Simulation summary

Ga_Si defect coordinated to 3 Ge and 1 Si at site 1 in plane 3 of Si0.5Ge0.5/a-Ti0.50(Si,Ge)0.50 junction sample 4
functional: HSE06 (VASP, unrelaxed, k points: 2)
segregation energy ΔE_seg vs. bulk: -0.76 eV
electron barrier height shift: 0.428 eV

C for Si in the film (site 10, with 6 Ti and 1 Si as neighbours) at a contact of amorphous Ti0.50Si0.50 on Si, sample 17
functional: HSE06 with spin–orbit coupling
segregation energy ΔE_seg vs. bulk: -0.85 eV
electron barrier height shift: 0.024 eV

FH2Si-OH bond activation by insertion of BF
functional: ωB97M-V (PySCF)
insertion TS energy relative to isolated reactants: 21.24 kJ/mol

W Σ9(221) GB with S substituting for W at the compressed site (2× supercell)
functional: r²SCAN
segregation energy per defect: -3.40 eV
E_GB: 2.10 J m-2
excess volume per unit grain boundary area: 0.463 Å
specific GB resistivity γ: 1.430 fΩ m²

O2 on Rh(1 ML)/Ru(0001) with 3/4 ML O*
functional: the mean of r2SCAN and BEEF-vdW
energy barrier for O2 dissociation: 1.3 eV
energy change on dissociative chemisorption of O2: -0.80 eV
Φ before O2 adsorption: 6.55 eV

substitutional Sn on Si site 1 (3 Ti and 3 Si neighbors) in layer 1 of the a-Ti0.50Si0.50/Si interface (sample 11)
functional: r2SCAN (our DFT code, unrelaxed, k points: 4, spin orbit: False)
segregation energy ΔE_seg vs. bulk: -0.46 eV
electron barrier height shift: -0.004 eV

As dopant occupying void site 2, surrounded by 2 Ti and 6 Si atoms, in the film of amorphous-Ti0.50Si0.50-on-Si contact sample 1
functional: HSE06 with spin–orbit coupling
segregation energy ΔE_seg vs. bulk: -0.93 eV
electron barrier height shift: 0.223 eV

sample 4 of the Si0.5Ge0.5/amorphous Ti0.50(Si,Ge)0.50 junction with Si replaced by P at site 1 of plane 1 (neighbour shell of 2 Ti, 1 Ge and 3 Si)
functional: HSE06 (our DFT code, unrelaxed, k points: 2)
segregation energy ΔE_seg vs. bulk: -0.71 eV
electron barrier height shift: -0.088 eV

atomic oxygen on the Tc monolayer supported on Ir/W(110) at a strain of -3%
functional: the mean of r2SCAN and BEEF-vdW
adsorption energy ΔE_O at θ = 1/4 ML: -5.96 eV
energy change on swapping the surface and subsurface layers under oxygen: 0.63 eV per atom

In for Ge in the film (site 17, with 5 Ti, 1 Ge and 3 Si as neighbours) at a contact of amorphous Ti0.50(Si,Ge)0.50 on Si0.5Ge0.5, wide sample 3
functional: a tunnelling model on HSE06 with spin–orbit coupling
log10 of the specific contact resistance in Ω cm²: -8.82

Al substituting for Si in plane 3 (site 1, 4 Si neighbors) at the a-Ti0.50Si0.50/Si interface, sample 11
functional: r²SCAN
change in volume relative to the undoped structure: 1.25 Å³
residual ΔE after dopant removal: 0.00013 eV
residual volume change after dopant removal (absolute value): 0.042 Å³

P dopant occupying void site 2, surrounded by 3 Zr and 3 Si atoms, in the film of amorphous-Zr0.50Si0.50-on-Si contact sample 2
functional: r²SCAN
change in volume relative to the undoped structure: 4.47 Å³
residual ΔE after dopant removal: -0.00084 eV
residual volume change after dopant removal (absolute value): 0.26 Å³

O migration along Si³⁺–GeH2–Si⁴⁺ (GeH2 substituting for O) in model A of the Si(111)/SiO2 interface under +2.0% strain (crossing 22, Si–O–Si angle 141°)
functional: HSE06 (VASP, on relaxed structures, arrangements: 3, force limit: 0.015)
reaction energy ΔE for the diffusion step: -0.180 eV

O/Al/Ag/Al(111) at +2% strain
functional: r2SCAN (VASP, free layers: 2, k points: 18, layers: 4)
adsorption energy ΔE_O at θ = 1/4 ML: -4.61 eV
differential E_ad of O (θ from 1/4 to 1/2 ML): -4.97 eV

a (10-14) grain boundary in Ru, second form, with C in hole 2
functional: r2SCAN (CP2K, on a learned potential's structure, mesh ang: 28, transmission mesh ang: 130)
specific GB resistivity γ: 0.473 fΩ m²

O/Ni(111) system at an applied strain of +5%
functional: BEEF-vdW (Quantum ESPRESSO, free layers: 2, k points: 12, layers: 4)
adsorption energy E_ads of the O added between 1/2 and 1 ML: -0.34 eV

P for Si in plane 3 (site 1, with 4 Si as neighbours) at a contact of amorphous Pt0.50Si0.50 on Si, sample 3
functional: r²SCAN
change in volume relative to the undoped structure: -1.63 Å³
residual ΔE after dopant removal: 0.00042 eV
residual volume change after dopant removal (absolute value): 0.010 Å³

Σ5 (210) boundary in molybdenum
functional: LDA (VASP, on a learned potential's structure, mesh ang: 44)
E_GB: 2.154 J m-2

Si hopping along O-Si⁴⁺-O at a Si(001)/SiO2 interface, model A (around 16: Si-O-Si 140° and 162°)
functional: r2SCAN (VASP, on a learned potential's structure)
diffusion barrier: 2.43 eV

Ru (11-23) grain boundary
functional: LDA (CP2K, unrelaxed, basis: double-ζ polarised, grid ry: 600, mesh ang: 28, reach ang: 12, transmission mesh ang: 130)
specific GB resistivity γ: 0.65 fΩ m²

a Σ27(115) grain boundary in Cu with S for its roomy atom
functional: PET-MAD (a learned potential, grain ang: 16, relaxed ang: 11)
segregation energy per defect: 0.0200 eV
E_GB: 0.8 J m-2
excess volume per unit grain boundary area: 1.25 Å

substitutional Sn on Si site 2 (3 Co and 4 Si neighbors) in layer 1 of the a-Co0.50Si0.50/Si interface (sample 1)
functional: r2SCAN (VASP, unrelaxed, spin orbit: False)
segregation energy ΔE_seg vs. bulk: 0.42 eV
electron barrier height shift: -0.01 eV

oxygen on -3%-strained Ir_ML/Pt(111)
functional: r2SCAN (VASP, free layers: 2, k points: 12, layers: 4)
adsorption energy ΔE_O at θ = 1/4 ML: -2.12 eV
differential E_ad of O (θ from 1/4 to 1/2 ML): -1.55 eV

B_Ge in the amorphous layer of the a-Ti0.50(Si,Ge)0.50/Si0.5Ge0.5 contact (sample 13, site 1, neighbors: 5 Ti + 1 Ge)
functional: HSE06 with spin–orbit coupling
segregation energy ΔE_seg vs. bulk: -0.25 eV
electron barrier height shift: 0.152 eV

S-doped Rh Σ27(115) grain boundary (open substitutional site)
functional: LDA (VASP, on a learned potential's structure, mesh ang: 32)
segregation energy per defect: -0.73 eV
E_GB: 0.95 J m-2

Σ11(332) copper grain boundary containing an interstitial oxygen impurity at site 1
functional: LDA (SIESTA, on a learned potential's structure, single-ζ)
specific GB resistivity γ: 0.487 fΩ m²

a (11-23) grain boundary in Ru with its roomy atom taken out and O for its tight atom
functional: r2SCAN (VASP, on a learned potential's structure, cutoff ev: 450, mesh ang: 32, semicore: True)
segregation energy per defect: -1.25 eV
E_GB: 2.07 J m-2

O on Rh(111) exposed to 100 L O2 at 600 K
functional: the mean of r2SCAN and BEEF-vdW
differential adsorption energy ΔE_diff of the last O adatoms: -1.39 eV
mean ΔE_ads per adsorbed O atom: -1.65 eV

In-on-Si substitution with 4 Ti and 3 Si neighbours in the film of the a-Ti0.50Si0.50-on-Si contact (site 1, sample 3)
functional: r²SCAN
change in volume relative to the undoped structure: 7.24 Å³
residual ΔE after dopant removal: -0.00027 eV
residual volume change after dopant removal (absolute value): 0.0074 Å³

elimination of CO2 from F(H3SiO)2Si-OCOF
functional: ωB97M-V (Psi4, def2-TZVPD)
energy barrier: 0.952 eV
net energy change on reaction: -0.860 eV

O jump along Si(0)-Si(2+)-O in model B of the SiO2/Si(001) interface (entry 20, with Si-Si bond length 2.36 Å and Si-O-Si bond angle 142°)
functional: PET-MAD (a learned potential, repeats: 2x2x1)
E_f (relative to the atom in c-Si): -1.22 eV

S for Si in plane 4 (site 8, with 4 Si as neighbours) at a contact of amorphous Ti0.50Si0.50 on Si, wide sample 7
functional: HSE06 (VASP, unrelaxed)
segregation energy ΔE_seg vs. bulk: -0.53 eV
electron barrier height shift: -0.703 eV